cubic lead iron bismuth oxide Pb2FeBiO6 (Fm-3m, no. 225), under an applied pressure of 7.5 GPa
functional: DFT (PBEsol)
remark: not the ground state
cell volume per atom: 12.8 Å^3/atom

orthorhombic ordered InTe0.25Se0.5S0.25 (Fmm2, no. 42), -4.5% isotropic strain within the (001) plane
functional: DFT-LDA
cell volume per atom: 24.7 Å^3/atom

monoclinic Al3B5As8 (Cm, no. 8)
functional: PET-MAD-S 1.6 (machine-learned potential)
cell volume per atom: 17.4 Å^3/atom

rhombohedral ordered In0.5Al0.5Sb (R3m, no. 160)
functional: revPBE
cell volume per atom: 33.6 Å^3/atom